With r2SCAN, we obtain for Ba8RhAu2Ga (space group Cmmm) a reflectivity at 450 nm of 44 %, a reflectivity at 550 nm of 57 %, a reflectivity at 633 nm of 60 % and a reflectivity at 650 nm of 59 %.